{"formula": "trigonal ordered Cd2Ge0.5Si0.5O4", "sg": "No. 156", "xc": "PBEsol+D3(BJ)", "calculated min. direct gap [eV]": 1.130}
{"formula": "tetragonal ordered Sr0.5Ca0.5HfO3", "sg": "No. 123", "xc": "r²SCAN", "calculated min. direct gap [eV]": 4.654}